Calculated properties

## CuS8Sc4Y in R3m, no. 160, neutral sulfur vacancy (VS) (next to 4 Sc), 28-atom supercell, elemental reference states
PET-OMat-S (machine-learned potential) results
formation energy E_f: 4.24 eV

## Cd8S3Se5 in P3m1, neutral Cd vacancy (site 1 of 8), 48-atom cell, from the pure elements
r²SCAN+D3(BJ)-ATM results
remark: doubtful: it includes the strain energy of another functional's geometry
formation energy E_f: 4.42 eV

## AuCu3Sn4 in P-3m1, no. 164, neutral copper antisite on the gold site (CuAu), 48-atom supercell, elemental reference states
HSE06 results
remark: doubtful: it includes the strain energy of another functional's geometry
formation energy E_f: 0.35 eV

## GaNZr2 in R3m, no. 160, neutral zirconium vacancy (VZr) (site 1 of 2), 28-atom supercell, elemental reference states
r²SCAN+D3(BJ) results
formation energy E_f: 3.74 eV

## MgPd9Zr2 in P4/mmm, no. 123, neutral zirconium antisite on the palladium site (ZrPd) (site 3 of 4), 24-atom supercell, elemental reference states
SevenNet-0 (machine-learned potential) results
formation energy E_f: 1.50 eV

## AgAl3Sc4 in Pmmm, no. 47, neutral aluminum antisite on the scandium site (AlSc) (next to 4 Ag and 4 Al), 32-atom supercell, elemental reference states
HSE06 results
remark: doubtful: it includes the strain energy of another functional's geometry
formation energy E_f: 0.67 eV

## Sn2Ge5Se3Te4 in P1, neutral Sn vacancy (next to 2 Se and 4 Te), 28-atom cell, from the pure elements
LDA results
remark: doubtful: it includes the strain energy of another functional's geometry
formation energy E_f: 1.42 eV

## Ti2InN in R3m, neutral B interstitial, 28-atom cell, from the pure elements
r²SCAN results
formation energy E_f: 2.03 eV